cubic BAs (No. 216), Al interstitial, defects of charge +1 at 1 × 10²⁰ cm⁻³, no scattering by free electrons or holes
functional: r²SCAN + T-matrix and Boltzmann transport
remark: this method missed its lab check on dopants that give free carriers; rough, as its electronic state depends on the k-points
mean phonon-defect scattering rate at 1.5 THz (force-constant perturbation only): 0.43 ns⁻¹
mean phonon-defect scattering rate at 2 THz (force-constant perturbation only): 1.5 ns⁻¹
mean phonon-defect scattering rate at 3 THz (force-constant perturbation only): 10 ns⁻¹
mean phonon-defect scattering rate at 4 THz (force-constant perturbation only): 59 ns⁻¹
mean phonon-defect scattering rate at 6 THz (force-constant perturbation only): 100 ns⁻¹
mean phonon-defect scattering rate at 8 THz (force-constant perturbation only): 96 ns⁻¹

zincblende GaAs, Sn substituting for As, defects of charge -1 at 1 × 10²⁰ cm⁻³, no scattering by free electrons or holes
functional: r²SCAN + T-matrix and Boltzmann transport
remark: this method missed its lab check on dopants that give free carriers; the defect's scattering is probably a little low
mean phonon-defect scattering rate at 0.5 THz (force-constant perturbation only): 0.0072 ns⁻¹
mean phonon-defect scattering rate at 1 THz (force-constant perturbation only): 0.15 ns⁻¹
mean phonon-defect scattering rate at 1.5 THz (force-constant perturbation only): 1.4 ns⁻¹
mean phonon-defect scattering rate at 2 THz (force-constant perturbation only): 27 ns⁻¹
mean phonon-defect scattering rate at 3 THz (force-constant perturbation only): 25 ns⁻¹
mean phonon-defect scattering rate at 4 THz (force-constant perturbation only): 0.87 ns⁻¹

3C-SiC, Sc substituting for C, q = +3, Sc relaxed into a vacancy–Sc_i-like complex, phonon–electron scattering omitted, n_def = 1 × 10^20 cm^-3
functional: r²SCAN + T-matrix and Boltzmann transport
remark: this method missed its lab check on dopants that give free carriers; the defect's scattering is probably a little low; rough, as an atom is too loosely held to be harmonic
mean phonon-defect scattering rate at 2 THz (force-constant perturbation only): 190 ns⁻¹
mean phonon-defect scattering rate at 3 THz (force-constant perturbation only): 3.9 ns⁻¹
mean phonon-defect scattering rate at 4 THz (force-constant perturbation only): 9.2 ns⁻¹
mean phonon-defect scattering rate at 6 THz (force-constant perturbation only): 100 ns⁻¹
mean phonon-defect scattering rate at 8 THz (force-constant perturbation only): 230 ns⁻¹
mean phonon-defect scattering rate at 12 THz (force-constant perturbation only): 160 ns⁻¹

diamond cubic Si, substitutional C, charge state 0, 1×10²⁰ defects per cm³
functional: PBEsol (partly with r²SCAN force constants) + T-matrix and Boltzmann transport
remark: the same calculation in r2SCAN missed its lab check
mean phonon-defect scattering rate at 1 THz (force-constant perturbation only): 0.018 ns⁻¹
mean phonon-defect scattering rate at 1.5 THz (force-constant perturbation only): 0.11 ns⁻¹
mean phonon-defect scattering rate at 2 THz (force-constant perturbation only): 0.45 ns⁻¹
mean phonon-defect scattering rate at 3 THz (force-constant perturbation only): 8.5 ns⁻¹
mean phonon-defect scattering rate at 4 THz (force-constant perturbation only): 56 ns⁻¹
mean phonon-defect scattering rate at 6 THz (force-constant perturbation only): 130 ns⁻¹

zincblende InP, O substituting for P, defects of charge +1 at 1 × 10²⁰ cm⁻³, no scattering by free electrons or holes
functional: PBEsol (partly with r²SCAN force constants) + T-matrix and Boltzmann transport
remark: the same calculation in r2SCAN missed its lab check on dopants that give free carriers; the defect's scattering is probably a little low; the change in the bonds probably reaches beyond the atoms calculated
mean phonon-defect scattering rate at 0.5 THz (force-constant perturbation only): 0.0041 ns⁻¹
mean phonon-defect scattering rate at 1 THz (force-constant perturbation only): 0.28 ns⁻¹
mean phonon-defect scattering rate at 1.5 THz (force-constant perturbation only): 5.3 ns⁻¹
mean phonon-defect scattering rate at 2 THz (force-constant perturbation only): 45 ns⁻¹
mean phonon-defect scattering rate at 3 THz (force-constant perturbation only): 10 ns⁻¹

alpha-Ga2O3 (R-3c), Sn on Ga's site, charge +1, no free-carrier scattering, 1e20 defects/cm³
functional: HSE06 (partly with r²SCAN force constants) + T-matrix and Boltzmann transport
remark: the same calculation in r2SCAN missed its lab check on dopants that give free carriers; the defect's scattering is probably a little low
mean phonon-defect scattering rate at 1.5 THz (force-constant perturbation only): 0.18 ns⁻¹
mean phonon-defect scattering rate at 2 THz (force-constant perturbation only): 0.69 ns⁻¹
mean phonon-defect scattering rate at 3 THz (force-constant perturbation only): 5.0 ns⁻¹
mean phonon-defect scattering rate at 4 THz (force-constant perturbation only): 17 ns⁻¹
mean phonon-defect scattering rate at 6 THz (force-constant perturbation only): 14 ns⁻¹
mean phonon-defect scattering rate at 8 THz (force-constant perturbation only): 50 ns⁻¹

ZnInGaO4 (No. 160), Fe substituting for Ga, modeled as ordered, net defect charge +1 e, 2S = 4, defects at 1 × 10²⁶ m⁻³, scattering by free carriers omitted
functional: r²SCAN + T-matrix and Boltzmann transport
remark: this method missed its lab check on dopants that give free carriers; the defect's scattering is probably a little low; leaves out scattering by the defect's spin or reorientation; the change in the bonds probably reaches beyond the atoms calculated; the real, disordered material conducts heat much less well
mean phonon-defect scattering rate at 0.5 THz (force-constant perturbation only): 0.0038 ns⁻¹
mean phonon-defect scattering rate at 1 THz (force-constant perturbation only): 0.048 ns⁻¹
mean phonon-defect scattering rate at 1.5 THz (force-constant perturbation only): 0.21 ns⁻¹
mean phonon-defect scattering rate at 2 THz (force-constant perturbation only): 0.68 ns⁻¹
mean phonon-defect scattering rate at 3 THz (force-constant perturbation only): 16 ns⁻¹
mean phonon-defect scattering rate at 4 THz (force-constant perturbation only): 17 ns⁻¹

wurtzite ZnO (No. 186), B substituting for Zn, defects of charge +1 at 1 × 10²⁰ cm⁻³, no scattering by free electrons or holes
functional: PBEsol (partly with r²SCAN force constants) + T-matrix and Boltzmann transport
remark: the same calculation in r2SCAN missed its lab check on dopants that give free carriers; the defect's scattering is probably a little low
mean phonon-defect scattering rate at 1.5 THz (force-constant perturbation only): 2.2 ns⁻¹
mean phonon-defect scattering rate at 2 THz (force-constant perturbation only): 5.9 ns⁻¹
mean phonon-defect scattering rate at 3 THz (force-constant perturbation only): 39 ns⁻¹
mean phonon-defect scattering rate at 4 THz (force-constant perturbation only): 59 ns⁻¹

MgO (No. 225), As substituting for O, 1 × 10^20 defects per cm^3, each with charge +1 and 2 unpaired electrons, no phonon scattering by free carriers
functional: HSE06 (partly with r²SCAN force constants) + T-matrix and Boltzmann transport
remark: the same calculation in r2SCAN missed its lab check on dopants that give free carriers; the defect's scattering is probably a little low; leaves out scattering by the defect's spin or reorientation
mean phonon-defect scattering rate at 2 THz (force-constant perturbation only): 1.6 ns⁻¹
mean phonon-defect scattering rate at 3 THz (force-constant perturbation only): 9.8 ns⁻¹
mean phonon-defect scattering rate at 4 THz (force-constant perturbation only): 42 ns⁻¹
mean phonon-defect scattering rate at 6 THz (force-constant perturbation only): 290 ns⁻¹
mean phonon-defect scattering rate at 8 THz (force-constant perturbation only): 220 ns⁻¹
mean phonon-defect scattering rate at 12 THz (force-constant perturbation only): 270 ns⁻¹

diamond-cubic Ge (No. 227), substitutional Br, defects of charge +1 at 1 × 10²⁰ cm⁻³, no scattering by free electrons or holes
functional: r²SCAN + T-matrix and Boltzmann transport
remark: this method missed its lab check on dopants that give free carriers; rough, as its electronic state depends on the k-points; rough, as an atom is too loosely held to be harmonic
mean phonon-defect scattering rate at 0.5 THz (force-constant perturbation only): 0.17 ns⁻¹
mean phonon-defect scattering rate at 1 THz (force-constant perturbation only): 4.1 ns⁻¹
mean phonon-defect scattering rate at 1.5 THz (force-constant perturbation only): 130 ns⁻¹
mean phonon-defect scattering rate at 2 THz (force-constant perturbation only): 100 ns⁻¹
mean phonon-defect scattering rate at 3 THz (force-constant perturbation only): 89 ns⁻¹
mean phonon-defect scattering rate at 4 THz (force-constant perturbation only): 75 ns⁻¹

wurtzite AlN (No. 186), Gd substituting for Al, charge state 0, 1×10²⁰ defects per cm³
functional: PBEsol (partly with r²SCAN force constants) + T-matrix and Boltzmann transport
remark: the same calculation in r2SCAN missed its lab check
mean phonon-defect scattering rate at 2 THz (force-constant perturbation only): 1.0 ns⁻¹
mean phonon-defect scattering rate at 3 THz (force-constant perturbation only): 7.3 ns⁻¹
mean phonon-defect scattering rate at 4 THz (force-constant perturbation only): 42 ns⁻¹
mean phonon-defect scattering rate at 6 THz (force-constant perturbation only): 170 ns⁻¹
mean phonon-defect scattering rate at 8 THz (force-constant perturbation only): 82 ns⁻¹
mean phonon-defect scattering rate at 12 THz (force-constant perturbation only): 24 ns⁻¹

zinc-blende GeSi (F-43m), P on Si's site, ordered model, charge +1, no free-carrier scattering, 1e20 defects/cm³
functional: HSE06 (partly with r²SCAN force constants) + T-matrix and Boltzmann transport
remark: the same calculation in r2SCAN missed its lab check on dopants that give free carriers; the real, disordered material conducts heat much less well
mean phonon-defect scattering rate at 0.5 THz (force-constant perturbation only): 0.00023 ns⁻¹
mean phonon-defect scattering rate at 1 THz (force-constant perturbation only): 0.0056 ns⁻¹
mean phonon-defect scattering rate at 1.5 THz (force-constant perturbation only): 0.044 ns⁻¹
mean phonon-defect scattering rate at 2 THz (force-constant perturbation only): 0.22 ns⁻¹
mean phonon-defect scattering rate at 3 THz (force-constant perturbation only): 6.0 ns⁻¹
mean phonon-defect scattering rate at 4 THz (force-constant perturbation only): 5.0 ns⁻¹

C (No. 227), substitutional Mo, 1 × 10²⁰ cm⁻³ defects in the +1 charge state, 1 unpaired electron each, excluding scattering by free carriers
functional: r²SCAN + T-matrix and Boltzmann transport
remark: this method missed its lab check on dopants that give free carriers; leaves out scattering by the defect's spin or reorientation; rough, as its electronic state depends on the k-points
mean phonon-defect scattering rate at 4 THz (force-constant perturbation only): 6.5 ns⁻¹
mean phonon-defect scattering rate at 6 THz (force-constant perturbation only): 140 ns⁻¹
mean phonon-defect scattering rate at 8 THz (force-constant perturbation only): 280 ns⁻¹
mean phonon-defect scattering rate at 12 THz (force-constant perturbation only): 210 ns⁻¹
mean phonon-defect scattering rate at 16 THz (force-constant perturbation only): 220 ns⁻¹
mean phonon-defect scattering rate at 24 THz (force-constant perturbation only): 130 ns⁻¹

wurtzite GaN (P63mc), Ba on Ga's site, charge -1, no free-carrier scattering, 1e20 defects/cm³
functional: HSE06 (partly with r²SCAN force constants) + T-matrix and Boltzmann transport
remark: the same calculation in r2SCAN missed its lab check on dopants that give free carriers; the defect's scattering is probably a little low; from a small supercell, whose images affect the defect strongly
mean phonon-defect scattering rate at 1 THz (force-constant perturbation only): 0.33 ns⁻¹
mean phonon-defect scattering rate at 1.5 THz (force-constant perturbation only): 2.1 ns⁻¹
mean phonon-defect scattering rate at 2 THz (force-constant perturbation only): 11 ns⁻¹
mean phonon-defect scattering rate at 3 THz (force-constant perturbation only): 240 ns⁻¹
mean phonon-defect scattering rate at 4 THz (force-constant perturbation only): 86 ns⁻¹
mean phonon-defect scattering rate at 6 THz (force-constant perturbation only): 53 ns⁻¹

cubic In2O3, Er substituting for In, In(C2) site, charge q = 0, n_def = 1e20 cm⁻³
functional: PBEsol (partly with r²SCAN force constants) + T-matrix and Boltzmann transport
remark: the same calculation in r2SCAN missed its lab check
mean phonon-defect scattering rate at 0.5 THz (force-constant perturbation only): 0.0019 ns⁻¹
mean phonon-defect scattering rate at 1 THz (force-constant perturbation only): 0.031 ns⁻¹
mean phonon-defect scattering rate at 1.5 THz (force-constant perturbation only): 0.16 ns⁻¹
mean phonon-defect scattering rate at 2 THz (force-constant perturbation only): 0.62 ns⁻¹
mean phonon-defect scattering rate at 3 THz (force-constant perturbation only): 3.9 ns⁻¹
mean phonon-defect scattering rate at 4 THz (force-constant perturbation only): 4.0 ns⁻¹

alpha-Al2O3 (R-3c), N on O's site, neutral, 1 unpaired electron, 1e20 defects/cm³
functional: HSE06 (partly with r²SCAN force constants) + T-matrix and Boltzmann transport
remark: the same calculation in r2SCAN missed its lab check; leaves out scattering by the defect's spin or reorientation
mean phonon-defect scattering rate at 2 THz (force-constant perturbation only): 0.035 ns⁻¹
mean phonon-defect scattering rate at 3 THz (force-constant perturbation only): 0.21 ns⁻¹
mean phonon-defect scattering rate at 4 THz (force-constant perturbation only): 0.79 ns⁻¹
mean phonon-defect scattering rate at 6 THz (force-constant perturbation only): 7.0 ns⁻¹
mean phonon-defect scattering rate at 8 THz (force-constant perturbation only): 23 ns⁻¹
mean phonon-defect scattering rate at 12 THz (force-constant perturbation only): 53 ns⁻¹